1. 2H-WTe2, under 4 GPa: TM mean electron effective mass 0.38 m_e
2. Ce2N2Cl5 (Cmmm): DFT (r2SCAN) longest distance from Ce to its first shell of neighbours 2.034 Å
3. PtRuY (Imma): DFT (r2SCAN) formation energy -0.79 eV/atom
4. kyanite (Al2SiO5) (P-1), ε_biax = -3.6% in the (100) plane, all other strains zero: DFT (r2SCAN) calculated band gap 7.32 eV; vs lab value: unstrained Al2SiO5 (kyanite, P-1): band gap 9.4 eV (300 K, normal-incidence specular reflectance)
5. C30H36Br2N2O4 (P-1), at 1.5 GPa: optB88-vdW mean electron effective mass 3.24 m_e
6. TiCoScSi2 (C2/m): DFT (r2SCAN) shortest distance from Co to its first shell of neighbours 2.220 Å, longest distance from Co to its first shell of neighbours 2.345 Å
7. SnGa2Si3O11 (P1), fixed Al2SnSi3O11 cell: HSE06+D3(BJ) calculated smallest direct gap 4.394 eV
8. Sr2SI2 (R-3m): PBEsol+D3(BJ) bulk modulus 25 GPa